First-principles data

formula  theory  remark  result
sulvanite-type Cu3TaTe4(100)/rock-salt KH(100) heterojunction  r²SCAN+rVV10 with HSE06 band edges  -  E_v(Cu3TaTe4) - E_v(KH) 0.48 eV; E_c(Cu3TaTe4) - E_c(KH) -2.40 eV
monoclinic Ni5Ge3(100) on bcc Cr(100)  r²SCAN+rVV10  -  work of separation W_sep 3.44 J/m^2; shortest nearest-neighbour distance across the interface 2.39 Å; Φ(Ni5Ge3) − Φ(Cr) 1.03 eV
chalcopyrite AgInTe2(001) covered by tetragonal TiAl(110)  r²SCAN+rVV10 with HSE06 band edges  this method failed a lab check: a barrier's change between two metals on one substrate  E_c − E_F at the interface 0.40 eV; E_F − E_v at the interface 0.39 eV
crystalline Ti on top of amorphous ZrO2, interfacial oxygen 2 nm⁻²  r²SCAN with HSE06 band edges  a learned potential made the glass; doubtful  E_F − E_v at the interface 4.11 eV